DFT results

## SrSiCO in P3m1, no. 156
r2SCAN meta-GGA results
remark: doubtful: it includes the strain energy of another functional's geometry
formation energy from the elements: 0.1 eV per atom

## WPbBa2O6 in I4/m, no. 87
MACE-MPA-0 (machine-learned potential) results
remark: without LO-TO splitting
top zone-centre optical mode: 746 cm⁻¹

## AuNi in C2/m, no. 12, biaxial ε∥ = -1%, (100) plane
EAM (force field) results
strain energy: 2.151 meV/atom
average of the two in-plane principal stresses (tension taken as positive): -2.515 GPa

## Nb2SnPbO6 in P4/mmm, no. 123, biaxial ε∥ = +2.4%, (100) plane
DFT (PBEsol) results
mean density of states in a window of roughly ±0.2 eV centred on EF: 0.431 states/eV per atom
average of the two in-plane principal stresses (tension taken as positive): 8.354 GPa

## InKCs2I6 in Fm-3m, no. 225, biaxial ε∥ = -1.2%, (001) plane
HSE06@PBE results
calculated band gap Eg: 2.1 eV

## FeMnAs in P4/nmm, no. 129
r2SCAN meta-GGA results
remark: doubtful: it includes the strain energy of another functional's geometry
formation energy from the elements: -0.1 eV per atom

## Al9Cu2Ni2Ti2 in P3m1, no. 156
DFT (PBEsol) results
mean density of states in a window of roughly ±0.4 eV centred on EF: 0.471 states/eV per atom
Voigt–Reuss–Hill shear modulus: 63.64 GPa
VRH Young's modulus: 160.8 GPa
elastic constant C11: 194.9 GPa
elastic constant C12: 83.27 GPa
elastic constant C13: 61.23 GPa

## InB3N2As2 in R3m, no. 160
LAK results
calculated band gap Eg: 0.0 eV